Simulation summary

| compound | system | method | remark | E_seg at the most stable site vs. the same site type in bulk MoSi₂ (negative if bound) [eV] |
|---|---|---|---|---|
| interstitial B at the (112)[1-10] symmetric tilt grain boundary in C11b MoSi2 | 1.22 solute atoms per nm² | r2SCAN | not checked against measurements | -1.72 |